Calculated properties

monoclinic ordered Ga0.125Al0.875N in #8, Ag(i) defect, alloy with an ordered atomic arrangement
functional: r2SCAN meta-GGA
Bader charge of the Ag atom (defect charge +2): 0.27 e
Bader charge of the Ag atom (defect charge +1): 0.12 e
Bader charge of the Ag atom (defect charge -1): 0.10 e

(100) surface of AgCl, top Ag atom (originally bonded to 4 Cl) carrying 1 CO, surface unit cell of 1.81 nm²
functional: r2SCAN+rVV10
remark: the whole slab distorted, so it may not be the real surface
Bader charge of the Ag atom: 0.64 e
total Bader charge of the ligands: 0.04 e
outward displacement of the Ag atom: 0.33 Å
length of the Ag atom's shortest bond to the surface: 2.54 Å
number of the Ag atom's remaining bonds to the surface: 3

rhombohedral molybdenum disulphide, Ag(Mo) defect
functional: r2SCAN+rVV10
Bader charge of the Ag atom (defect charge +1): 0.45 e
Bader charge of the Ag atom (defect charge 0): 0.49 e
Bader charge of the Ag atom (defect charge -1): 0.49 e
Bader charge of the Ag atom (defect charge -2): 0.48 e